Task: estimate the RS-DDH result for C7H11NO5 (P-1) (+1% uniaxial strain along [010]).
Answer: calculated minimum vertical band gap 5.606 eV

Task: estimate the HSE12s result for Cu2ZnTiS4 (I-4).
Answer: calculated minimum vertical band gap 2.474 eV, G_VRH 24.08 GPa, VRH-averaged elastic modulus E 65.04 GPa, second-order elastic constant C11 93.80 GPa, second-order elastic constant C12 59.77 GPa and second-order elastic constant C13 62.77 GPa

Task: estimate the optB88-vdW result for BaSe2Mo2O11 (Cmc2_1).
Answer: calculated minimum vertical band gap 2.273 eV

Q: What does DD-PBE0 give for Cs2PdHgBr6 (I4/mmm)?
A: The calculated minimum vertical band gap is 2.497 eV.

Task: estimate the PBEsol result for Mg3SeTe2 (I-4m2).
Answer: calculated minimum vertical band gap 2.084 eV

Task: estimate the HSE06 result for Ga4Al3P2As5 (R3m).
Answer: calculated minimum vertical band gap 1.798 eV

Q: What does N12 give for Cd3MgS2Se2 (R-3m)?
A: The calculated minimum vertical band gap is 0.621 eV.

Q: What does HSE06 give for Cu6Si2O7 (C2/m)?
A: The calculated minimum vertical band gap is 1.553 eV and the directionally averaged hole effective mass (harmonic mean) is 2.547 m_0.

Q: What does PBEsol+D3(BJ) give for Na3TeF (Pm-3m) (+0.5% biaxial strain in the (001) plane)?
A: The calculated minimum vertical band gap is 2.694 eV.

Q: What does HSE06 give for AgZnPS2O2 (C2)?
A: The calculated minimum vertical band gap is 4.218 eV and the directionally averaged hole effective mass (harmonic mean) is 0.950 m_0.

Q: What does HSEsol give for Ti3Si5C8 (P3m1) (on the lattice of Zr3Si5C8)?
A: The calculated minimum vertical band gap is 1.858 eV.

Task: estimate the LDA result for Rb2TiBrCl5 (I4mm) (+1.5% strain applied along the [110] axis).
Answer: calculated minimum vertical band gap 1.793 eV

Q: What does HSE06 give for Mg3CrO6 (R3) (with the lattice vectors of Mg3MoO6)?
A: The calculated minimum vertical band gap is 2.136 eV.

Q: What does r2SCAN+D4 give for C8H2F4S4 (C2/m) (under an applied pressure of 4.5 GPa)?
A: The calculated minimum vertical band gap is 1.907 eV.

Task: estimate the HSE12 result for scrutinyite (plumbic oxide) (-0.8% strain applied along the [100] axis).
Answer: calculated minimum vertical band gap 0.460 eV

Task: estimate the PBEsol+D3(BJ) result for thiourea phase V (thiocarbamide) (under an applied pressure of 1.5 GPa).
Answer: calculated minimum vertical band gap 3.151 eV